Calculated properties

Calculations on the Cmce LaOS(110)/Imma MgB<sub>7</sub>(001) interface with r2SCAN+rVV10 with HSE06 band edges yield a valence band offset E<sub>v</sub>(film) − E<sub>v</sub>(substrate) of 0.300 eV and a conduction band offset E<sub>c</sub>(film) − E<sub>c</sub>(substrate) of 0.661 eV.
With HSE06 + spin-orbit coupling, we obtain for a GaSb<sub>0.8125</sub>As<sub>0.1875</sub>/AlAs heterostructure on a (001) In<sub>0.625</sub>Ga<sub>0.375</sub>As<sub>0.4375</sub>P<sub>0.5625</sub> substrate a conduction band offset E<sub>c</sub>(second layer) − E<sub>c</sub>(first layer) of -0.214 eV, a valence band offset E<sub>v</sub>(first layer) − E<sub>v</sub>(second layer) of 1.29 eV, a calculated E<sub>g</sub>(first layer) of 0.684 eV and a calculated E<sub>g</sub>(second layer) of 1.76 eV.
Calculations on a Pm-3m YZn(100) contact to Fm-3m CaO(100), lattice match 2 with r2SCAN+rVV10 with HSE06 band edges (remark: this method failed a lab check: a barrier's change between two metals on one substrate) yield an n-SBH of 1.91 eV and a p-SBH of 3.41 eV.
With r2SCAN+rVV10, we obtain for a F-43m CuI(100)/Pm-3m PbTiO<sub>3</sub>(100) junction a work of separation of 0.487 J m-2, a shortest interatomic distance across the interface of 1.90 Å and an interface dipole potential of 1.89 eV.
With r2SCAN+rVV10 with HSE06 band edges, we obtain for a C2/m NbAs<sub>2</sub>(001) contact to Fm-3m Li<sub>2</sub>Se(110) (remark: this method failed a lab check: a barrier's change between two metals on one substrate) an n-SBH of 1.25 eV and a p-SBH of 2.43 eV.
Calculations on Ti<sub>4</sub>Pt<sub>3</sub>Be<sub>5</sub> in Amm2, No. 38 with a learned potential, on a structure that the potential relaxed and DFT didn't yield a MLIP-relaxed volume (no DFT relaxation) of 12.68 Å³ per atom, an E<sub>f</sub> (MLIP energy and geometry, not DFT-relaxed) of -0.588 eV atom⁻¹ and a MLIP energy above competing phases (MLIP-relaxed structure, no DFT relaxation) of 63 meV atom⁻¹.
With r2SCAN with HSE06 band edges, we obtain for the interface between Zn and In<sub>2</sub>AsP(001) (remark: this method failed a lab check: a barrier's change between two contacts on one III–V crystal; this method failed a lab check: a barrier's change between two nitrides or other such compounds on Si or Ge) an n-SBH of -0.0457 eV and a p-SBH of 0.796 eV.
With r2SCAN+rVV10 with HSE06 band edges, we obtain for the Pnma SrHfO<sub>3</sub>(010)/Cmcm Sr<sub>3</sub>Sn<sub>2</sub>O<sub>7</sub>(100) interface a valence band offset E<sub>v</sub>(film) − E<sub>v</sub>(substrate) of 0.0406 eV and a conduction band offset E<sub>c</sub>(film) − E<sub>c</sub>(substrate) of 1.65 eV.
Calculations on Fm-3m ScB12(100) on Fm-3m RbI(100) with r2SCAN+rVV10 yield a shortest interatomic distance across the interface of 3.16 Å and an interface dipole potential of 1.27 eV.
With r2SCAN+rVV10 with HSE06 band edges, we obtain for the Pm-3m LaAlO<sub>3</sub>(100)/Pna2<sub>1</sub> ZnGeN<sub>2</sub>(010) interface a valence band offset E<sub>v</sub>(film) − E<sub>v</sub>(substrate) of -1.55 eV and a conduction band offset E<sub>c</sub>(film) − E<sub>c</sub>(substrate) of 0.0495 eV.
Calculations on an I4<sub>1</sub>/amd TiO<sub>2</sub>(112)/Pa-3 FeS<sub>2</sub>(100) junction with r2SCAN+rVV10 yield a work of separation of 1.79 J m-2, a shortest interatomic distance across the interface of 1.98 Å and an interface dipole potential of 0.380 eV.
With r2SCAN+rVV10 with HSE06 band edges, we obtain for the Fm-3m BaF<sub>2</sub>(111)/F-43m SiGe(110) interface a valence band offset E<sub>v</sub>(film) − E<sub>v</sub>(substrate) of -5.39 eV and a conduction band offset E<sub>c</sub>(film) − E<sub>c</sub>(substrate) of 2.44 eV.
Calculations on the Fm-3m KF(100)/Fm-3m Rb<sub>2</sub>PbCl<sub>6</sub>(100) interface with r2SCAN+rVV10 with HSE06 band edges yield a valence band offset E<sub>v</sub>(film) − E<sub>v</sub>(substrate) of -0.847 eV and a conduction band offset E<sub>c</sub>(film) − E<sub>c</sub>(substrate) of 5.28 eV.
With r²SCAN, we obtain for L12 FeNi3 in Pm-3m a ΔH<sub>f</sub> of -0.13 eV atom⁻¹.
With GGA-PBEsol, we obtain for Zr<sub>2</sub>Ta<sub>2</sub>NbAl<sub>15</sub> in P4/mmm, No. 123 an atomic volume of 16.2 Å³ per atom.
With r2SCAN+rVV10 with HSE06 band edges, we obtain for the R-3m ScAlCO(01-12)/P4<sub>2</sub>/nmc HfO<sub>2</sub>(101) interface a valence band offset E<sub>v</sub>(film) − E<sub>v</sub>(substrate) of 4.18 eV and a conduction band offset E<sub>c</sub>(film) − E<sub>c</sub>(substrate) of -0.957 eV.